Computed values

VPt8 in I4/mmm by r2SCAN => total magnetic moment per atom 0.00 μB/atom
Ti2NbAu in P42/mmc by r2SCAN+rVV10 => total magnetic moment per atom 0.00 μB/atom
SrCa2Hg in Cmcm by r2SCAN => heat of formation -0.33 eV atom⁻¹
KVBr6 in Pa-3 by r2SCAN+rVV10 => lowest optical phonon frequency -46 1/cm, max. Gamma-point phonon frequency (incl. LO/TO splitting) 283 1/cm
Ca4Mg3Hg in Im-3m by r2SCAN => V/N 29.7 Å3/atom
LiScCdP2 in P3m1 by r2SCAN+rVV10 => E_hull (compound itself excluded from the hull) 89 meV atom⁻¹
In2NbS2 in R3m by r2SCAN => V/N 22.2 Å3/atom
Li2HfN2 in P-3m1 by optB86b-vdW => heat of formation -1.33 eV atom⁻¹